DFT results

Within r²SCAN, Mo(Mn) Σ3 (111)/[11̄0] symmetric tilt grain boundary, bcc Mo host with Mn at the boundary (solute coverage of one atom per 0.69 nm²) (remark: this method missed its lab check) is found to have a segregation energy from a substitutional site in bulk Mo (negative if bound) (most stable site) of -0.56 eV.

Within GGA-PBEsol, Nb at the Mo/TiN coincidence phase boundary, (110) plane of Mo against the Ti-terminated (111) plane of TiN (1 solute per 0.98 nm², 14:13 surface unit cell match, twist angle 0.8°, TiN strain 0.2% and -2.7%) (remark: not checked against measurements; an idealized interface, with no sites tried inside the TiN) is found to have a segregation energy from a substitutional site in bulk Mo (negative if bound) (most stable site) of 0.06 eV.